We ran DFT (r2SCAN) on Y8PtIn2 (C2/m) and found that its mean Bader charge (Y) is 1.03 e, its mean Bader charge (Pt) is -3.23 e and its mean Bader charge (In) is -2.50 e.

When CeV2Al20 (Fd-3m) is calculated with DFT (r2SCAN), the reflectance (450 nm) is 61 %, the reflectance (550 nm) is 61 %, the reflectance (633 nm) is 69 % and the reflectance (650 nm) is 70 %.

When GdCrSO6 (P-31c) is calculated with r²SCAN+U, the field gradient Vzz (O) is 14.7 ×10²¹ V/m², the field gradient's asymmetry (O) is 0.43, the quadrupole coupling size (O) is 9.09 MHz and the highest NQR line (O) is 2.64 MHz.

We ran r²SCAN + spin-orbit coupling on NaAuC2 (P4/mmm) and found that its valence spin splitting is 0.00 meV, its valence spin splitting coefficient α is 0.00 eV Å, its conduction spin splitting is 0.00 meV and its conduction spin splitting coefficient α is 0.00 eV Å.

When LaCrOSe2 (C2/m) is calculated with DFT (r2SCAN), the elastic constant (C44) is 56.3 GPa, the elastic constant (C55) is 41.8 GPa, the elastic constant (C66) is 60.8 GPa, the elastic constant (C15) is -2.0 GPa, the elastic constant (C25) is -7.3 GPa and the elastic constant (C35) is 1.5 GPa.

When Hf3C2O (C2/m) is calculated with DFT (r2SCAN), the permittivity at 633 nm (ε1) is -4.8 and the permittivity at 633 nm (ε2) is 7.8.

We ran DFT (r2SCAN) on CaCu2Ge (P63/mmc) and found that its plasma frequency is 5.10 eV, its rms Fermi velocity is 7.66 ×10⁵ m/s, its resistivity times mean free path is 15.5 ×10⁻¹⁶ Ω m², its lowest plasma frequency is 3.12 eV, its highest plasma frequency is 5.84 eV and its resistivity times mean free path along best axis is 12.4 ×10⁻¹⁶ Ω m².

We ran DFT (r2SCAN) on Fe2Pt3Au (P4/mmm) and found that its net moment is 1.25 μB/atom.

We ran r²SCAN+rVV10 on RbRhUSe3 (Cmcm) and found that its volume is 26.1 Å³/atom.

When PdSn3 (Cmcm) is calculated with DFT (r2SCAN), the permittivity at 633 nm (ε1) is -20 and the permittivity at 633 nm (ε2) is 26.

We ran r²SCAN+rVV10 on NbNiTe2 (P21/c) and found that its electrons per atom (filled shells, Ni 3d) is 8.9, its band centre from the Fermi level (filled shells, Ni 3d) is -2.20 eV, its electrons per atom (filled shells, Nb 4d) is 4.4, its band centre from the Fermi level (filled shells, Nb 4d) is -2.70 eV, its electrons per atom (filled shells, Te 5s) is 1.8 and its band centre from the Fermi level (filled shells, Te 5s) is -11.75 eV.

When BaZnIn (P63/mmc) is calculated with DFT (r2SCAN), the electrons per atom (filled shells, In 5p) is 3.2 and the band centre from the Fermi level (filled shells, In 5p) is -1.45 eV.

When ZrPdP (Pnma) is calculated with DFT (r2SCAN), the energy of formation is -1.16 eV/atom.

We ran DFT (r2SCAN) on LaPtSn2 (Immm) and found that its electrons per atom (filled shells, Sn 5s) is 1.4, its band centre from the Fermi level (filled shells, Sn 5s) is -7.72 eV, its electrons per atom (filled shells, Sn 5p) is 2.7 and its band centre from the Fermi level (filled shells, Sn 5p) is -3.05 eV.

We ran DFT (r2SCAN) on Dy2Au2In (P4/mbm) and found that its wavelength (dip in reflectance) is 530 nm and its reflectance (dip in reflectance) is 45 %.

We ran DFT (r2SCAN) on Sc4FePd3 (P4/mmm) and found that its unscreened plasma energy of free electrons is 5.45 eV, its least unscreened plasma energy over polarisations is 4.54 eV, its lowest plasmon is 11.10 eV, its plasmonic quality −ε1/ε2 at 633 nm is 0.58, its sunlight absorbed by an opaque piece is 39 % and its daylight through a 10 nm film is 45 %.